* Si(100)-(2×1):H,OH with one of each on every dimer and all OH along the same edge of the row, reacted H2O2 (split into 2 × OH (on Si)), at a coverage of 0.85/nm²: r2SCAN on r2SCAN+rVV10 geometries (remark: other products may be lower) adsorbate-induced vacuum level shift relative to the adsorbate-free surface 0.01 eV
* amorphous SiO2 with 4.1 OH groups/nm², reacted WF6 (split into F5W (on O) and F (on Si)), at a coverage of 0.69/nm²: r2SCAN on r2SCAN+rVV10 geometries (remark: one small patch, and a learned potential made the glass; the surface is metastable, as it has a lower form; other products may be lower) adsorbate-induced vacuum level shift relative to the adsorbate-free surface 0.28 eV
* bare alpha-Al2O3 (0001), intact adsorbed HfI4, at a coverage of 0.73/nm²: r2SCAN on r2SCAN+rVV10 geometries (remark: at best metastable, as a reacted form is lower) adsorbate-induced vacuum level shift relative to the adsorbate-free surface 0.51 eV
* amorphous HfO2 with 6.7 OH groups/nm², intact adsorbed SiMe3Cl, at a coverage of 0.84/nm²: r2SCAN on r2SCAN+rVV10 geometries (remark: one small patch, and a learned potential made the glass) adsorbate-induced vacuum level shift relative to the adsorbate-free surface -0.37 eV